When a neutral Co-on-Ni antisite (site 1 of 2) in orthorhombic Co$_5$Ni$_2$Ga (space group Amm2) (32-atom cell, from the pure elements) is calculated with SevenNet-0 (machine-learned potential), the defect formation energy is -0.05 eV.

When a neutral Al-on-Ni antisite (site 1 of 2) in tetragonal Co$_2$PtNi$_2$Al$_5$ (space group P4mm) (40-atom cell, from the pure elements) is calculated with HSE06 (remark: doubtful: it includes the strain energy of another functional's geometry), the defect formation energy is 2.14 eV.

We ran HSE06 on a neutral vacancy on the In sublattice (next to 12 Cu, 3 In and 1 Mg) in trigonal MgCu$_8$In$_3$ (space group P3m1) (36-atom cell, from the pure elements) (remark: doubtful: it includes the strain energy of another functional's geometry) and found that its defect formation energy is 1.41 eV.

We ran r2SCAN on a neutral vacancy on the Co sublattice (site 2 of 2) in orthorhombic NbCo$_3$Ni$_3$Al (space group Amm2) (32-atom cell, from the pure elements) (remark: doubtful: it includes the strain energy of another functional's geometry) and found that its defect formation energy is 1.36 eV.

We ran r2SCAN on a neutral vacancy on the O sublattice (next to 1 Ru and 1 Ti) in tetragonal Ba$_2$TiRuO$_6$ (space group P4/mmm) (40-atom cell, from the pure elements) and found that its defect formation energy is 3.98 eV.

When a neutral vacancy on the Fe sublattice in tetragonal Be$_{12}$Fe (space group I4/mmm) (52-atom cell, Be-rich) is calculated with MACE-MPA-0 (machine-learned potential), the defect formation energy is 1.93 eV.

We ran PET-OMAD-S (machine-learned potential) on a neutral Ti interstitial in hexagonal Ti$_4$C$_2$AsP (space group P$\bar{6}$m2) (32-atom cell, from the pure elements) and found that its defect formation energy is 3.77 eV.

We ran optPBE-vdW on a neutral vacancy on the Si sublattice (site 6 of 13) in monoclinic Sn$_3$Si$_{13}$ (space group Cm) (48-atom cell, Si-rich) (remark: doubtful: it includes the strain energy of another functional's geometry) and found that its defect formation energy is 0.54 eV.

When a neutral Li interstitial in Li2NiCuO4 (space group P2/m) (32-atom cell, from the pure elements) is calculated with r²SCAN+rVV10, the defect formation energy is -1.64 eV.

We ran PET-OMat-S+D3(BJ) (machine-learned potential) on a neutral vacancy on the Sn sublattice (site 3 of 3) in trigonal TiSn$_3$S$_6$Se$_2$ (space group P3m1) (36-atom cell, from the pure elements) and found that its defect formation energy is 4.20 eV.

We ran r²SCAN+D3(BJ)-ATM on a neutral vacancy on the Te sublattice in tetragonal BaIn$_2$Te$_4$ (space group I422) (28-atom cell, from the pure elements) and found that its defect formation energy is 2.05 eV.

We ran optB88-vdW on a neutral Ta-on-W antisite (site 4 of 6) in orthorhombic TaNbW$_{14}$ (space group Cmmm) (32-atom cell, from the pure elements) (remark: doubtful: it includes the strain energy of another functional's geometry) and found that its defect formation energy is -0.33 eV.

We ran PBEsol+D3 on a neutral S vacancy (site 3 of 3) in GaS (space group C2/m) (36-atom cell, S-rich) (remark: doubtful: it includes the strain energy of another functional's geometry) and found that its defect formation energy is 2.85 eV.

We ran HSE06 on a neutral vacancy on the Sc sublattice in tetragonal ScPd$_5$S (space group P4/mmm) (28-atom cell, from the pure elements) (remark: doubtful: it includes the strain energy of another functional's geometry) and found that its defect formation energy is 4.82 eV.

We ran r2SCAN on a neutral vacancy on the Fe sublattice in cubic Cu$_3$FeSe$_4$ (space group P$\bar{4}$3m) (32-atom cell, from the pure elements) and found that its defect formation energy is 2.57 eV.

We ran PET-MAD-S 1.6 (machine-learned potential) on a neutral vacancy on the Mo sublattice (site 3 of 3) in monoclinic WMo$_3$S$_3$Te$_5$ (space group Pm) (24-atom cell, from the pure elements) (remark: doubtful: it includes the strain energy of another functional's geometry) and found that its defect formation energy is 3.87 eV.

When a neutral vacancy on the Mg sublattice (6-fold site) in monoclinic Mg$_4$TiSiO$_8$ (space group C2/m) (28-atom cell, from the pure elements) is calculated with SevenNet-0 (machine-learned potential), the defect formation energy is 7.83 eV.

We ran PBEsol on a neutral vacancy on the Fe sublattice in cubic iron(II) fluoride (space group Pa$\bar{3}$) (24-atom cell, F-rich) and found that its defect formation energy is -6.71 eV.

We ran r2SCAN on a neutral S vacancy (next to 1 Sb) in HSbS2 (space group P-1) (32-atom cell, from the pure elements) (remark: doubtful: it includes the strain energy of another functional's geometry) and found that its defect formation energy is 1.26 eV.

We ran PBEsol on a neutral Al-on-Ga antisite (site 1 of 2) in monoclinic InGa$_2$Al$_5$P$_8$ (space group Pm) (32-atom cell, from the pure elements) and found that its defect formation energy is -0.36 eV.

When a neutral O vacancy (site 4 of 4) in MgMnVP2O8F2 (space group P-1) (30-atom cell, from the pure elements) is calculated with vdW-DF-cx (remark: doubtful: it includes the strain energy of another functional's geometry), the defect formation energy is 4.14 eV.

We ran PBEsol on the neutral point defect V_Ru (site 1 of 4) in Ru-Ir-Ni-Al compound Ru4IrNiAl4 (space group P4mm) (vs. pure elements, 40 atoms/cell) (remark: doubtful) and found that its defect formation energy is 1.43 eV.

We ran PET-OMat-S+D3(BJ) (machine-learned potential) on a neutral As-on-P antisite (site 1 of 6) in monoclinic Ga$_3$Al$_5$P$_6$As$_2$ (space group Pm) (32-atom cell, from the pure elements) and found that its defect formation energy is 0.33 eV.

When a neutral vacancy on the Al sublattice (12-fold site) in tetragonal LuFe$_4$Al$_8$ (space group I4/mmm) (26-atom cell, from the pure elements) is calculated with HSE06 (remark: doubtful: it includes the strain energy of another functional's geometry), the defect formation energy is 2.01 eV.